Simulation summary

| formula | symmetry | functional | result |
|---|---|---|---|
| CuPtCo | P4/nmm | r²SCAN | sizes of spin moments (with spin-orbit coupling, Co) 2.10 μB; sizes of spin moments (with spin-orbit coupling, Pt) 0.20 μB; net spin moment (with spin-orbit coupling) 2.17 μB per formula unit |
| AuPdBr4 | P-1 | r2SCAN+rVV10 | sizes of spin moments (with spin-orbit coupling, Au) 0.29 μB |
| Mn3SnO8 | P63mc | r2SCAN+U | sizes of spin moments (with spin-orbit coupling, Mn) 2.66 μB; net spin moment (with spin-orbit coupling) 9.00 μB per formula unit |
| MnPuO6H2 | Cm | r²SCAN | sizes of spin moments (with spin-orbit coupling, Mn) 2.43 μB; sizes of spin moments (with spin-orbit coupling, Pu) 1.87 μB; net spin moment (with spin-orbit coupling) 4.88 μB per formula unit |
| UKCs2S4 | P2/m | r2SCAN+rVV10 | sizes of spin moments (with spin-orbit coupling, U) 1.07 μB |
| NpY3K4Se8 | R-3m | r2SCAN+rVV10 | sizes of spin moments (with spin-orbit coupling, Np) 3.58 μB |
| PuFeCaO6 | P-31c | r2SCAN+U | sizes of spin moments (with spin-orbit coupling, Fe) 3.96 μB; sizes of spin moments (with spin-orbit coupling, Pu) 1.10 μB; net spin moment (with spin-orbit coupling) 5.95 μB per formula unit |
| Zr6CrBi2 | P-62m | r²SCAN | sizes of spin moments (with spin-orbit coupling, Cr) 2.70 μB; net spin moment (with spin-orbit coupling) 2.88 μB per formula unit |